First-principles data

PET-OMat-S (machine-learned potential) run on Pt4Ni3PdAu4In4 (I4mm) (remark: without LO-TO splitting) finished: highest-frequency Γ mode without LO–TO splitting = 209 1/cm
OFR2 run on TaRu5CoAl5 (I-4m2) (remark: doubtful: it includes the strain energy of another functional's geometry) finished: formation enthalpy = -0.7 eV/atom
PET-OMat-S (machine-learned potential) run on Mn2C (P63/mmc), on the lattice of Mn2N finished: bulk modulus B = 287 GPa
MN15-L run on Cs2Na2HfSe4 (C222) finished: conduction-band effective mass = 0.52 m₀
r²SCAN run on Hf3Nb2N5 (C2/m) finished: theoretical energy band gap = 0.0 eV
r²SCAN run on Ba3Bi2As4 (C2/c) finished: mh* (harmonic average over directions) = 0.450 m₀
MACE-MPA-0 (machine-learned potential) run on Cs2Rb2KCuAs2 (R-3m) finished: bulk modulus B = 13 GPa
GGA-PBEsol run on Mg2Zn4SSe5 (Cm) finished: formation enthalpy = -0.9 eV/atom
GW (G₀W₀@r2SCAN) run on Si4H8N2S2 (C2/c) finished: theoretical min. direct gap = 5.555 eV
GGA-PBEsol run on Zr2Ti2CN3 (R3m), uniaxial strain ε = -1.2% along [0001] finished: near-Fermi-level density of states (DOS, window half-width ≈ 0.2 eV) = 0.340 states/eV per atom, strain energy = 1.926 meV atom⁻¹, σ (uniaxial, tension positive) = -4.575 GPa
LDA run on L12 TiCo3, (110) plane strained biaxially by -3% finished: theoretical energy band gap = 0.0 eV
PET-OMat-S (machine-learned potential) run on Ag2Ni5 (I4/mmm) finished: bulk modulus B = 151 GPa
r²SCAN run on LaTiNbO6 (P-31c) (remark: doubtful) finished: conduction-band effective mass = 3.18 m₀
r²SCAN run on NiAuIn4 (P4/mmm) finished: reflectivity R(λ = 589 nm) = 57.23 %, refractive index at 589 nm = 3.375, optical extinction coefficient at a wavelength of 589 nm = 3.525, refractive index at 193 nm = 0.729, optical extinction coefficient at a wavelength of 193 nm = 1.793
r²SCAN run on Nb6Cr5Ni (Immm), on the lattice of Nb6Mo5Ni finished: average nearest-neighbour interatomic distance = 2.739 Å, average Cr-site bond length (first coordination sphere) = 2.863 Å
vdW-DF-cx run on BiAs2Te3 (P-3m1) finished: atomic volume = 29 A^3/atom